r2SCAN+rVV10 predicts that the band of the antisymmetric Mo-Cl stretch of Cl bonded to Mo and Ru (one mode per cell) at the reacting site after the step MoCl4* → MoCl3* + Cl* (earlier: MoCl5 dissociates at its bond to Cl) on clean Ru(0001) surface (cell area 1.0 nm²) (remark: the product may have lower forms) has a bond length averaged over the stretching bonds of 2.366 Å, an axial component of the bond's Cartesian interatomic force constant of 7.4 eV/Å² and a proportion of the band due to the named motion of 78 %.
rev-vdW-DF2 predicts that an interstitial P impurity in the subsurface of Ir(211) (stepped) (1.4 P atoms/nm², lowest-energy site within 2.15 Å below the surface) (remark: a host atom moved far off its site; metastable, as a structure with a displaced host atom lies lower) has a Δr<sub>max</sub> (host atoms) of 1.38 Å and an E<sub>strain</sub>(host) of 3.84 eV.
ωB97M-V//r2SCAN+rVV10 predicts that the ligand transfer Cl* + Htfac → tfac* + HCl (tfac = trifluoroacetylacetonate), which hands tfac to a top Hf atom (originally bonded to 4 O and 3 Cl) on chlorinated monoclinic HfO<sub>2</sub>(-111) surface at a Cl coverage of 9.2 nm⁻² (1.31 nm² surface cell) (remark: not checked against measurements; a far lower form of the product probably exists; includes the strain of a crowded layer) has a ΔE (separated reactants → separated products) of 0.30 eV, an energy of the adsorbed product state with respect to the separated reactants of 0.10 eV and an energy to desorb the gaseous product of 0.20 eV.
DD-r2SCAN gives Y on Zr's site next to a vacancy of O in HfZrO4 in Pc (on the O site with 1 Hf + 2 Zr neighbours at a mean 2.11 Å, net spin 1 μB at charge +2 and 0 μB at charge +1) (remark: from an extrapolated curve; such values missed their lab check) an E(q = +2, R<sub>eq</sub> of q = +1) − E(q = +2, R<sub>eq</sub> of q = +2) of 1.15 eV and a Huang–Rhys factor in charge state +2, starting from the geometry of charge state +1 of 34.
DFT (r2SCAN) predicts that SiGe (F-43m) with Be on 3.12% of the Ge sites (7.3×10²⁰ cm⁻³) (ordered alloy, periodic array of neutral dopants, at the undoped r2SCAN lattice) (remark: the same calculation in HSE06 missed its lab check) has a spin-orbit-induced change in the Drude effective mass of the dopant-free host with the same number of holes in rigid bands of 5 %.
r2SCAN with a full core hole predicts that an O atom (neighbours Zn at 1.96 Å (which has 4 O), Zn at 2.00 Å (4 O), Zn at 2.05 Å (4 O), Zn at 2.19 Å (4 O), In at 2.60 Å (6 O)) in amorphous In-Ga-Zn-O (In:Ga:Zn = 1:3:6) (melt-quench model no. 5, without defects, 1 eV smearing, energy calibration from the experimental ZnO peak position) (remark: not checked against measurements; a learned potential made the glass) has an absolute height of the 1st of 2 peaks in the oxygen K-edge absorption spectrum of 1.18 Mb and a peak absorption cross section at the oxygen K edge (2nd peak out of 2) of 0.53 Mb.
HISS gives N<sub>O</sub> in rutile germanium dioxide (total magnetization (μB): 0 for q = +5, 1 for q = +4, metastable minimum for q = +5) (remark: it has rearranged away from the named sites; the same atoms are lower as another defect; an unsure charge correction; such values missed their lab check) a vertical transition energy for radiative electron capture, initial charge state +5 of 2.68 eV and a vertical optical ionization energy, hole to the valence band, initial charge state +5 of 2.36 eV.
r2SCAN on r2SCAN+rVV10 geometries gives the reaction As-As + HCl → As-Cl + H-As of one molecule with one As-As bond in vitreous As<sub>2</sub>Se<sub>3</sub> (at a representative 2.52 Å bond whose attacked As binds 2 Se and 1 As and whose leaving As binds 2 Se and 1 As at 93° and 106° to the bond) (remark: barely checked against measurements; a learned potential made the glass; other bonds change too; probably about 0.2 eV too low, to judge by coupled cluster on molecules; the highest of 4 saddles) a TS energy (relative to the isolated molecule and bare glass) of 1.75 eV and an activation barrier ΔE‡ referenced to the molecule's most stable precursor state at the bond of 1.73 eV.
r2SCAN ΔSCF on r2SCAN+rVV10 geometries predicts that a C atom (bonded to H, 2 C and Co; one of 5 alike) of intact adsorbed CoCp(CO)2 on amorphous SiO<sub>2</sub> after drying, with 1.4 free OH/nm² and exposed, strained Si centers (adsorbed at a surface density of 0.69 × 10¹⁴ per cm²) (remark: not checked against measurements; one small patch, and a learned potential made the glass; the surface is metastable, as it has a lower form; at best metastable, as a reacted form is lower) has a core-level C 1s binding-energy shift (relative to C bonded to H, 2 C and Co in gaseous CoCp(CO)2) of 0.84 eV, an initial-state part of the C 1s shift (relative to C bonded to H, 2 C and Co in gaseous CoCp(CO)2) of 1.59 eV and a final-state (screening) part of the C 1s shift (relative to C bonded to H, 2 C and Co in gaseous CoCp(CO)2) of -0.75 eV.
DD-PBE0 on HSE06 geometries predicts that Zn<sub>Ti</sub> in rutile titanium dioxide in P4<sub>2</sub>/mnm (charge -1, spin 1/2, about Cs symmetry, nucleus: Ti with 6 O at 1.92 to 2.03 Å, 4.52 Å from the atom with the most spin, mean of 2 alike) (remark: this charge is never the stable one) has an A<sub>iso</sub>(⁴⁷Ti) of -0.29 MHz, an A<sub>dip</sub>(⁴⁷Ti) (A∥ = A<sub>iso</sub> + 2A_dip) of -0.18 MHz, a C<sub>Q</sub>(⁴⁷Ti) of -18.1 MHz and a local spin population from Voronoi analysis of 0.000 electrons.
RPBE ΔSCF on r2SCAN+rVV10 geometries predicts that a surface Al atom (bonded to 6 Ru and 4 Al, and to 2 C and Co of the adsorbate; 0.2 Å below the adsorbate-free surface's top heavy atom) beside intact adsorbed dicobalt hexacarbonyl tert-butylacetylene on bare RuAl(110) surface (adsorbed at a surface density of 1.00 × 10¹⁴ per cm²) (remark: its lab check passed, but had no case like this; partly dissociated, with a bond stretched by over 18%; at best metastable, as a reacted form is lower) has an Al 2p3/2 core-level shift with respect to the substrate line of 0.60 eV.
r2SCAN ΔSCF on HSE06 geometries gives an Al atom (bonded to 3 O at 1.68 to 1.79 Å and 1 H at 1.69 Å; bonded to the added H; 1.2 Å into the amorphous Al2O3 from the interface) at an O vacancy with added H (charge +1; 1.1 Å into the amorphous Al2O3 from the interface) in a stack of amorphous Al<sub>2</sub>O<sub>3</sub> on an amorphous SiO<sub>2</sub> substrate (remark: atoms' shifts narrowly missed their lab check; one small model of the interface; the frozen core made Al's shifts 12% off in test molecules) an E<sub>B</sub> − ⟨E<sub>B</sub>⟩ for Al 2p (average taken inside the amorphous Al<sub>2</sub>O<sub>3</sub> without the defect) of 0.82 eV.
RPBE//rev-vdW-DF2 gives surface Al–CH<sub>3</sub>CH(CH<sub>2</sub>)CH<sub>3</sub> bond scission, Al(CH<sub>3</sub>CH(CH<sub>2</sub>)CH<sub>3</sub>)3F* → Al(CH<sub>3</sub>CH(CH<sub>2</sub>)CH<sub>3</sub>)2F* + CH<sub>3</sub>CH(CH<sub>2</sub>)CH<sub>3</sub>*, on the Al-terminated (110) surface of D023 ZrAl<sub>3</sub> (remark: this method puts whole depositions too far uphill) a reaction energy with each species adsorbed separately of -0.21 eV.
DFT (r2SCAN) predicts that Cl replacing Si at the NiSi<sub>2</sub>(111)/TiN(111) coincidence interface (Si-terminated NiSi<sub>2</sub>, N-terminated TiN) (solute in place of Si, 3.2 Å away from the interface plane, areal density one solute per 0.88 nm², 7:12 cell matching, rotation angle 10.9°, TiN in-plane strains of -2.8% and -2.8%) (remark: not checked against measurements; an idealized interface, with no sites tried inside the TiN) has a segregation energy E<sub>seg</sub> (zero: solute substituting in bulk NiSi<sub>2</sub>, negative: bound) of -1.61 eV.
DD-r2SCAN gives B on Si's site next to F on O's site in HfSiO4 in I41/amd (in its lowest form at each charge) (remark: the pair may not be bound; not checked against measurements) an E(0/2−) - E<sub>VBM</sub> of 7.45 eV, a ∂(ε(0/-2) − E<sub>VBM</sub>)/∂P of 14 meV/GPa and a pressure derivative of the (0/-2) level depth below the conduction-band minimum of 10 meV/GPa.
PBE0-D3(BJ)/SMD//B3LYP-D4 gives the reaction CH<sub>3</sub>C(O)OOH(aq) + SiF<sub>3</sub>(Si(GeH<sub>3</sub>)(SiH<sub>3</sub>)<sub>2</sub>)(aq) → CH<sub>3</sub>COOH(aq) + SiF<sub>3</sub>(OSi(GeH<sub>3</sub>)(SiH<sub>3</sub>)<sub>2</sub>)(aq) (undissociated solutes at 1 mol L⁻¹ in pure water, no explicit solvent molecules) (remark: checked against only a few measurements) a Gibbs free energy of reaction at 25 °C of -476.1 kJ/mol.
hybrid DFT (HSE06) gives an O vacancy with one H inside, in amorphous InNbO (cation ratio In:Nb = 5:1) (avg. over sites) (remark: a learned potential made the glass; not checked against measurements; the RPA puts such levels lower in energy; single trapped electrons weren't searched, and may be lower in hybrids; some of its traps are shallow in r2SCAN, and may ionise in a larger cell) an E<sub>CBM</sub> - E(1+/1−) of -0.71 eV and a trap depth below E<sub>C</sub> of the (+1/-1) level, after any downhill migration hop in each charge state of -0.95 eV.
G0W0@ωB97X-D3(BJ)//ωB97X-D3(BJ) predicts that gaseous Ru(NH2)2 (name: diamidoruthenium) (remark: not checked against measurements; a ground state's spin is unsure) has an E<sub>B</sub> of occupied level 1 (numbered from the HOMO, degenerate levels grouped) of 7.3 eV, an E<sub>B</sub> of occupied level 2 (numbered from the HOMO, degenerate levels grouped) of 7.5 eV, an E<sub>B</sub> of occupied level 3 (numbered from the HOMO, degenerate levels grouped) of 7.7 eV, an E<sub>B</sub> of occupied level 4 (numbered from the HOMO, degenerate levels grouped) of 8.3 eV, an E<sub>B</sub> of occupied level 5 (numbered from the HOMO, degenerate levels grouped) of 8.4 eV and an E<sub>B</sub> of occupied level 6 (numbered from the HOMO, degenerate levels grouped) of 8.6 eV.
hybrid DFT (HSE06) predicts that Sb<sub>Zn</sub> in ordered ZnSe<sub>0.25</sub>S<sub>0.75</sub> in P-43m (alloy with an ordered atomic arrangement) has a distance between Sb and its nearest neighbor S in the +3 charge state of 2.38 Å, a Δr(Sb) from the lattice site, q = +3 of 0.06 Å, a distance between Sb and its nearest neighbor S in the +2 charge state of 2.50 Å, a Δr(Sb) from the lattice site, q = +2 of 0.06 Å, a distance between Sb and its nearest neighbor S in the +1 charge state of 2.61 Å and a Δr(Sb) from the lattice site, q = +1 of 0.31 Å.
harmonic transition-state theory on RPBE//rev-vdW-DF2 predicts that the reaction SiH2I2* → SiHI2* + H* on Si-terminated CoSi2(111) precovered with 2.7 Me-amd per nm² (1.49 nm² cell, Me-amd: N,N'-dimethylacetamidinate) (remark: the layer has a lower arrangement that the search missed; the barrier may be too low, as DFT didn't follow the whole path; the reactant is unbound in this method, so this means little) has a log10 k<sub>f</sub>(200 °C) in s⁻¹ of 1.0, a log10 k<sub>f</sub>(300 °C) in s⁻¹ of 3.0 and a log10 k<sub>f</sub>(400 °C) in s⁻¹ of 4.4.
PW6B95-D3(BJ)//ωB97X-D3(BJ) gives the gas-phase ligand exchange Cu(P(CH3)3)(acac) + Si2H6 → CuH(P(CH3)3) + CH3C(O)CHC(CH3)OSiH2SiH3 (acac: acetylacetonate) (remark: not checked against measurements) an enthalpy change from reactants to products at 298 K of 85.5 kJ/mol.
rev-vdW-DF2 predicts that the reaction Mo(CO)4* → Mo(CO)3* + CO* on Mo/Si-terminated tetragonal MoSi2(110) (remark: this method missed its lab check; a ligand is bound by another atom than usual) has a transition-state energy relative to the adsorbed reactant of 0.22 eV.
TASK on r2SCAN geometries gives Mo-substituted α-Ga<sub>2</sub>O<sub>3</sub> (R-3c) ([Mo] = 1.3×10²¹ cm⁻³, 3.12% of Ga sites) (periodic neutral impurities, r2SCAN lattice of the undoped host, spin-orbit coupling neglected) (remark: not checked against measurements) an average majority-spin Mo d-level energy in the conduction band above the valence-band edge of 7.09 eV, a bottom of the majority-spin Mo d level in the conduction band, above the valence band edge of 6.95 eV, a top of the majority-spin Mo d level in the conduction band above the valence band edge of 7.17 eV, a filling of the majority-spin Mo d level in the conduction band of 0.0 % and a PDOS weight on Mo of the majority-spin Mo-d conduction-band level of 55 %.
HSE06 on r2SCAN geometries predicts that substitutional P on the C site at the Si core of the basal 90° Shockley partial dislocation in SiC (silicon carbide) in P6<sub>3</sub>mc (4H polytype, Burgers vector 1/3⟨1-100⟩, line along ⟨11-20⟩, glide plane (0001), core structure: glide set, with the double-period reconstruction, one defect per 12.3 Å of line) (remark: the same calculation in r2SCAN missed its lab check in Si) has a defect–dislocation interaction energy, attraction counted as positive, Fermi energy 0.6 eV above the valence band edge of 1.62 eV and a defect–dislocation interaction energy, attraction counted as positive, Fermi energy 2.91 eV above the valence band edge of 1.62 eV.